## ZnLiPTe3Se (P1)
HSEsol results
remark: doubtful: it includes the strain energy of another functional's geometry
enthalpy of mixing ΔH_mix from the I-4 end members LiZnPTe4 and LiZnPSe4: 9.512 meV/atom